First-principles data

formula; system; method; remark; result
CdI2-type ZnBr2 layer stacked antiparallel on SnS2 in the AbC BaC configuration; stacking listed bottom to top, anions in uppercase, layers strained to a common in-plane lattice constant; HSE06 on r2SCAN+rVV10 geometries; not checked against measurements; calculated band gap 2.47 eV
Pca2₁ Hf0.25Zr0.75O2 with 3.12% Ti on the cation sites; fully relaxed, one Zr24Hf7TiO64 SQS, uniform switching through the tetragonal P4_2/nmc structure; HSE06 on r2SCAN+rVV10 geometries; -; calculated band gap (at the transition state) 4.98 eV
layered hexagonal (held flat) GaN with Be on 12.5% of the cation sites and Si on 12.5% of the cation sites; stress-free, one quasi-random Ga36Be6Si6N48 cell; HSE06 on r2SCAN+rVV10 geometries; this method missed its lab check; calculated band gap (counting any defect levels) 2.75 eV
ZrO2 (polar orthorhombic, No. 29) doped with Y on 3.12% of cation sites and H on 1.56% of anion sites; no applied stress, one SQS realization with cell contents Zr31YO63H; hybrid DFT (HSE06); not checked against measurements; calculated band gap (counting any defect levels) 5.52 eV
antipolar orthorhombic (Pbca) Hf0.5Zr0.5O2 with Mg on 3.12% of the cation sites and compensating vacancies on 1.56% of the O sites; clamped to the polar phase's (001) plane at +1% biaxial strain, in its own lowest orientation, one quasi-random Zr16Hf15MgO63 cell; HSE06 on r2SCAN+rVV10 geometries; not checked against measurements; calculated band gap (counting any defect levels) 5.46 eV
planar-constrained hexagonal h-GaN with 16.7% of the cations replaced by Mg and 16.7% by Si; Ga32Mg8Si8N48 SQS supercell, one configuration, coherent with wurtzite (0001) at +2% biaxial strain; HSE06 on r2SCAN+rVV10 geometries; this method missed its lab check; calculated band gap (counting any defect levels) 2.87 eV
zinc blende GaN with Li on 16.7% of the cation sites and Nb on 16.7% of the cation sites; stress-free, one quasi-random Ga32Li8Nb8N48 cell; DFT (PBEsol); the same calculation in HSE06 missed its lab check; calculated band gap (counting any defect levels) 0.83 eV
zinc blende ZnS with Mg on 25% of the cation sites; stress-free, one quasi-random Zn36Mg12S48 cell; DFT (r2SCAN); the same calculation in HSE06 missed its lab check; calculated band gap (counting any defect levels) 2.98 eV
strontium-doped HfO2 in the polar Pca2_1 phase, Sr on 6.25% of cation sites with compensating V_O on 3.12% of O sites; (111) film, 0% biaxial strain, Hf30Sr2O62 SQS cell, homogeneous polarization switching with polar and spacer layers interchanged; HSE06 on r2SCAN+rVV10 geometries; -; calculated band gap (at the transition state) 5.67 eV
non-polar orthorhombic (Pbcn) HfO2 with Ca on 3.12% of the cation sites and Mo on 3.12% of the cation sites; stress-free, one quasi-random Hf30CaMoO64 cell; HSE06 on r2SCAN+rVV10 geometries; not checked against measurements; calculated band gap (counting any defect levels) 3.61 eV
perovskite BaTiO3/CaTiO3 (001) superlattice; 1 and 1 cation planes in turn, stress-free, space group Pmm2; r2SCAN+rVV10; not checked against measurements; calculated band gap 2.40 eV
zinc and molybdenum co-doped zinc blende GaN, 37.5 at.% Zn and 12.5 at.% Mo on the cation sublattice; no applied stress, one SQS realization with cell contents Ga24Zn18Mo6N48; HSE06 on r2SCAN+rVV10 geometries; this method missed its lab check; calculated band gap (counting any defect levels) 1.04 eV
polar Pca2₁ phase of HfO2 with 6.25 cat.% Ba and 12.5 cat.% Nb; zero stress, single Hf26Nb4Ba2O64 SQS, homogeneous polarization switching via Pbcm, O ions crossing the cation planes; HSE06 on r2SCAN+rVV10 geometries; -; calculated band gap (at the transition state) 4.23 eV
planar-constrained hexagonal h-Al0.75Sc0.25N with 4.17% of the cations replaced by Mg and 4.17% by Zr; no applied stress, one SQS realization with cell contents Al32Sc12Zr2Mg2N48; HSE06 on r2SCAN+rVV10 geometries; this method missed its lab check; calculated band gap (counting any defect levels) 2.87 eV
rock salt AlN with Mg on 12.5% of the cation sites and compensating vacancies on 4.17% of the N sites; stress-free, one quasi-random Al42Mg6N46 cell; HSE06 on r2SCAN+rVV10 geometries; this method missed its lab check; calculated band gap (counting any defect levels) 1.99 eV
sphalerite-type Al0.67Sc0.33N with 4.17% Hf occupancy of the cation sites and 4.17% C occupancy of the anion sites; no applied stress, one SQS realization with cell contents Al30Sc16Hf2C2N46; HSE06 on r2SCAN+rVV10 geometries; this method missed its lab check; calculated band gap (counting any defect levels) 3.06 eV
bilayer of GaSe-type GaInSe2 (Se-Ga-In-Se from the bottom) on GaSe-type GaInSe2 (Se-In-Ga-Se from the bottom) in AbbA BccB stacking; stacking listed bottom to top, anions in uppercase; rev-vdW-DF2; not checked against measurements; calculated band gap 0.95 eV
planar-constrained hexagonal h-AlN with 25% of the cations replaced by Ca and 25% by Ge; no applied stress, one SQS realization with cell contents Al24Ca12Ge12N48; DFT (LDA); the same calculation in HSE06 missed its lab check; calculated band gap (counting any defect levels) 0.84 eV
zincblende BeO with 4.17% Mg cation substitution; no applied stress, one SQS realization with cell contents Be46Mg2O48; DFT (r2SCAN); the same calculation in HSE06 missed its lab check; calculated band gap (counting any defect levels) 7.71 eV
Hf0.5Zr0.5O2 with the monoclinic P21/c structure, K acceptors on 6.25% of the cation sublattice, O-site vacancies (4.69%) providing charge compensation; no applied stress, one SQS realization with cell contents Hf15Zr15K2O61; hybrid DFT (HSE06); not checked against measurements; calculated band gap (counting any defect levels) 5.23 eV
polar orthorhombic (Pca21) HfO2 with Y on 12.5% of the cation sites and compensating vacancies on 3.12% of the O sites; clamped to the polar phase's (111) plane at -2% biaxial strain, in its own lowest orientation, one quasi-random Hf28Y4O62 cell; HSE06 on r2SCAN+rVV10 geometries; not checked against measurements; calculated band gap (counting any defect levels) 5.50 eV
monoclinic (P21/c) Hf0.5Zr0.5O2 with Si on 6.25% of the cation sites and Ce on 6.25% of the cation sites; stress-free, one quasi-random Hf14Zr14Si2Ce2O64 cell; HSE06 on r2SCAN+rVV10 geometries; "not checked against measurements; the monoclinic phase is strongly distorted"; calculated band gap (counting any defect levels) 4.02 eV
nonpolar orthorhombic Pbcn polymorph of HfO2 at cation fractions of 6.25% Sc and 3.12% Mo; no applied stress, one SQS realization with cell contents Hf29Sc2MoO64; HSE06 on r2SCAN+rVV10 geometries; not checked against measurements; calculated band gap (counting any defect levels) 3.63 eV
Hf0.75Zr0.25O2:Ge (6.25 cat%) in the monoclinic P21/c phase; no applied stress, one SQS realization with cell contents Hf23Zr7Ge2O64; HSE06 on r2SCAN+rVV10 geometries; not checked against measurements; calculated band gap (counting any defect levels) 5.28 eV